DFT results

Compound, Space group, Theory, Remark, Result
CaRhO6Br, "P312, No. 149", EV93, doubtful, conduction-band effective mass 2.02 m0
Al4InP2Sb3, "Imm2, No. 44", HSE, -, calculated band gap 1.37 eV